| Formula | Case | Functional | Remark | Result |
|---|---|---|---|---|
| HF attack on a SiH(GeH₃)(SiH₃)-GeH₃ cluster representing SiGe with Si–Ge bond rupture in aqueous medium | 3 additional explicit water molecules, 1 M etchant, associative mechanism | ωB97M-V/C-PCM//B3LYP-D4 | this method missed its lab check; the change with temperature is unreliable; ωB97M-V's barriers for Ge and SiGe are far above those from measured etch rates | log10(k_Eyring/s⁻¹) per bond at 80 °C with 1 mol/L etchant -6.1 |
| P21/c ZrO₂ with 3.12% of the cations replaced by Sr, charge-balanced by O vacancies at 1.56% site concentration | +3% biaxial strain relative to the polar phase's (111) plane, lowest-energy orientation for this phase, one Zr₃₁SrO₆₃ SQS cell | LDA | not checked against measurements | energy above the polar Pca2_1 film -39.2 meV per formula unit |
| Au(111)–Ir(111) junction of two fcc metals | bottom-to-top order, 12:13 surface-cell match, maximum strain 1.5%, 16° twist between close-packed rows of successive crystals | RPBE | the same calculation in r2SCAN missed its lab check; an idealized interface | work of adhesion between lower Au and upper Ir 1.72 J m-2 |
| NH₃ adsorbed on bare θ-TaN(0001), ending in Ta | non-dissociative adsorption, θ = 1.12 nm⁻² | RPBE | the surface is metastable, as it has a lower form | d_min(N_ads-Ta_surf) 2.34 Å |
| amorphous 4:2:3 indium-gallium-zinc oxide | O atom (bonded to 2 In and 1 Ga; 3.11 Å from the defect) at an O vacancy holding one H (charge +1; as H on metal; the missing O was bonded to 1 In, 1 Ga and 1 Zn; nearest metals Ga at 1.9 Å, Zn at 2.3 Å, In at 2.6 Å, Zn at 3.0 Å and In at 3.5 Å) | LAK on r2SCAN geometries | such values missed their lab check; a learned potential made the glass | ¹⁷O quadrupolar coupling constant C_Q 4.00 MHz |
| AlMeCl2 adsorbed on bare Si(100), with buckled dimers (p(2×2)) | coverage 0.85 per nm², reacted: split into AlCl2 (on Si) and CH3 (on Si), 1 Al-C bond opened | rev-vdW-DF2//r2SCAN+rVV10 | the same calculation in r2SCAN+rVV10 missed its lab check; counts from the monomer, though the vapour can be largely dimers; other products may be lower | reactive adsorption energy relative to the gas-phase molecule (negative = exothermic) -2.36 eV |
| rock salt AlN with Ca on 8.33% of the cation sites and O on 8.33% of the anion sites | stress-free, one quasi-random Al44Ca4N44O4 cell | PBEsol | not checked against measurements | a lattice parameter 4.118 Å |
| OH adsorbed on bare Ta(110) | coverage 0.81 per nm², intact | RPBE | at best metastable, as a reacted form is lower in r2SCAN+rVV10 | d_min(O_ads-Ta_surf) 2.24 Å |
| LiNbO3-type LiO₃Ta | molybdenum atom occupying a tantalum lattice site | r2SCAN | - | dNN(Mo–O) at q = 0 1.82 Å; Mo dopant offset from the lattice site at q = 0 0.04 Å; dNN(Mo–O) at q = -1 1.95 Å; Mo dopant offset from the lattice site at q = -1 0.05 Å; dNN(Mo–O) at q = -2 2.05 Å; Mo dopant offset from the lattice site at q = -2 0.08 Å |
| a shorted capacitor of tetragonal (P4mm) BaTiO3 (001) between RuO2-ended SrRuO3(001) electrodes | 17 cation planes thick, ending in BaO, at -1% biaxial strain, cubic perovskite SrRuO3 strained to fit the film, abrupt single-domain model | r2SCAN+rVV10 | not checked against measurements; sensitive to spin; a band edge is near the Fermi level in r2SCAN+rVV10, so carriers may spill into the film | out-of-plane electric field in the film (negative when opposite to the polarization) -3.0 MV/cm |
| body-centered cubic Mo | substitutional iron atom | r2SCAN | - | local magnetic moment on the solute atom 2.9 μ_B; ΔM_tot (defective minus pristine cell) 3.1 μ_B |
| the reaction SiH4* + Cl* → SiH3* + HCl* on Si-terminated C54-TiSi2(111) | - | RPBE//rev-vdW-DF2 | not checked against measurements; a pose with a barely broken bond is lower | ΔrE for separately adsorbed species 0.62 eV |